We ran LAK with a full core hole on r2SCAN geometries on an O atom (of a hydroxyl; neighbours In at 2.18 Å (which has 5 O), In at 2.19 Å (5 O), In at 2.29 Å (7 O); H at 1.001 Å; 1.0 Å from the defect) at interstitial H (charge +1; as a hydroxyl; nearest metals In at 2.5 Å, In at 2.5 Å, In at 2.7 Å, In at 2.8 Å and In at 2.9 Å) in amorphous-phase In2O3 (1 eV broadening, energy scale calibrated to ZnO's measured peak) (remark: such values missed their lab check; a learned potential made the glass) and found that its X-ray absorption onset E_onset at the O K edge (0.25 Mb criterion) is 533.27 eV, its O K-edge XAS centroid (528–548 eV) is 539.72 eV, its O K-edge NEXAFS peak position (1st of 2) is 534.9 eV and its absorption peak position E_peak at the O K edge (peak 2 of 2) is 538.9 eV. We ran transition-state theory on r2SCAN+rVV10 on the reaction BuNH2 → C4H10N* + H* (by N-H scission; BuNH2 = butylamine) on pristine Ru(0001) (1.01 nm² cell, gas at 10 Pa) (remark: this method missed its lab check on sticking probabilities; with estimated vibrations) and found that its log10 of the first-order pre-exponential factor for reaction of the adsorbed species in s⁻¹ at 250 °C is 12.8 and its log10 of the first-order rate constant for reaction of the adsorbed species, in s⁻¹, at 250 °C is 2.0. We ran HSE06 ΔSCF on r2SCAN+rVV10 geometries on an N atom (bonded to 2 N, and to Hf of the surface) of intact adsorbed benzotriazole on hydroxylated monoclinic HfO2(-111), with 2.3 terminal OH and 2.3 bridging OH per nm² (coverage 0.76 per nm²) (remark: not checked against measurements) and found that its core-level N 1s binding-energy shift (relative to N bonded to 2 N in gaseous benzotriazole) is -0.11 eV. When F on C's site in C [Fd-3m] (net spin 2 μB at charge -1 and 1 μB at charge -2) is calculated with HISS (remark: from an extrapolated curve; such barriers missed their lab check, and real ones can be far lower), the classical electron trapping barrier from configuration-coordinate potential energy curves, defect charge -1 before capture is 0.06 eV. We ran ωB97X-D3(BJ) on gaseous SnF(OH)2⁻ (singlet, anion of: fluorodihydroxotin) and found that its ZPE is 0.737 eV, its lowest harmonic vibrational frequency is 122 cm⁻¹ and its ω_max (harmonic) is 3865 cm⁻¹. When Hf0.5Zr0.5O2 (polar orthorhombic Pca2₁) doped with Fe on 18.8% of the cation sublattice and charge-balanced by vacancies on 4.69% of O sites (stress-free, one quasi-random Hf13Zr13Fe6O61 cell, single domain, axis 1 the long one and 3 along the polarization as counted from fluorite) is calculated with r2SCAN+rVV10 (remark: not checked against measurements; an electronic state is unsure), the elastic stiffness C11 is 325 GPa, the elastic stiffness C22 is 357 GPa, the elastic stiffness C33 is 347 GPa, the elastic stiffness C23 is 120 GPa, the elastic stiffness C13 is 106 GPa and the elastic stiffness C12 is 136 GPa. When the aqueous oxidation of the Si-Ge bond of Si(GeH3)F2-GeH3 (a cluster model of SiGe) by HO2⁻ (3 further explicit waters, etchant at 1 mol/L, multistep oxidation) is calculated with LC-ωPBE-D3(BJ)/SMD//B3LYP-D4 (remark: this method missed its lab check; no saddle was found, so a constrained structure stands in for it; in ωB97M-V/SMD it lies below a neighboring minimum, so is no barrier from that side), the ΔG‡(TS1) vs. separated reactants (Si–O formation, 25 °C) is 22.6 kJ/mol. We ran r2SCAN on r2SCAN+rVV10 geometries on a freestanding Hf0.5Zr0.5O2 membrane with (110) faces and 6 cation layers, derived from the tetragonal P42/nmc polymorph (indexed on a 3.6 × 3.6 × 5.2 Å cell, Hf and Zr in alternate planes, with 1 NH3 taken up on each face per 26 Å² cell) (remark: not checked against measurements; it may have no barrier to the lower form; only metastable) and found that its surface formation energy (mean of both faces, relative to the crystal and free NH3 at 0 K) is 1.22 J m-2, its relative energy (references: bulk monoclinic P21/c and free NH3, 0 K) is 446.5 meV per cation and its energy of adsorption on the initially bare film, per NH3 (negative when energetically favoured) is -1.148 eV.